First-principles data

Au3F8 (P2_1/c, No. 14) by r2SCAN+rVV10 -> total magnetic moment per atom 0.09 μB per atom
Ba5Mo2O10 (Cc, No. 9) by r2SCAN+U -> total magnetic moment per atom 0.00 μB per atom
Bi2FeO8Sb (Cmmm, No. 65) by r2SCAN -> total magnetic moment per atom 0.00 μB per atom
NiIrO4 (Cmmm) by r2SCAN+U -> total magnetic moment per atom 0.00 μB per atom